* monoclinic Ba1 Rb2 S4 Th1 (P2/m), on the lattice of Rb2BaThSe4: DFT (PBEsol) (remark: without LO-TO splitting) top zone-centre optical mode 263 cm⁻¹
* A15 Cr3Si, -3% biaxial strain in the (111) plane: PET-OMAD-S (machine-learned potential) (remark: without LO-TO splitting) top zone-centre optical mode 481 cm⁻¹
* cubic In1 Mo3 (Pm-3n): PET-OMat-S (machine-learned potential) (remark: without LO-TO splitting) top zone-centre optical mode 234 cm⁻¹
* monoclinic Ag2 Ga2 S1 Se3 (C2), -0.8% biaxial strain in the (001) plane: DFT (PBEsol) (remark: without LO-TO splitting) top zone-centre optical mode 335 cm⁻¹